crystal, space group, case, method, remark, result
magnesite (MgCO3), R-3c, interstitial Cu, r2SCAN with HSE06 band edges, -, transition level ε(+/2+) measured from the VBM 1.22 eV; transition level ε(+/2+) measured down from the CBM 5.94 eV; transition level ε(0/+) measured from the VBM 5.33 eV; transition level ε(0/+) measured down from the CBM 1.83 eV; transition level ε(−/0) measured from the VBM 5.70 eV; transition level ε(−/0) measured down from the CBM 1.46 eV
Cu₂B₂SeS₃, "C2, monoclinic", "(111̄) slab, outermost layer S, subsurface CuB, from the bulk band edges", DFT-r2SCAN, -, electron affinity (EA) 3.35 eV
LiMg₂InSe₄, "Pmn2₁, orthorhombic", "Vac_Se center, Wyckoff position 4b at (0.25, 0.33, 0.12), most favourable chemical potential limit for the defect", r2SCAN+rVV10 with HSE06 band edges, further charges may be stable, "formation energy (charge +2, Fermi level at VBM) -0.91 eV; formation energy (charge +1, Fermi level at VBM) 0.46 eV; formation energy (charge 0, Fermi level at VBM) 1.74 eV"
Sr₆ScAl(BO₃)₆, "R3̄, rhombohedral", "N_O center, frac. coords [0.03, 0.88, 0.14], Wyckoff symbol 18f", r2SCAN with HSE06 band edges, -, number of unpaired spins in charge state +1 0.00; number of unpaired spins in charge state 0 1; number of unpaired spins in charge state -1 0.00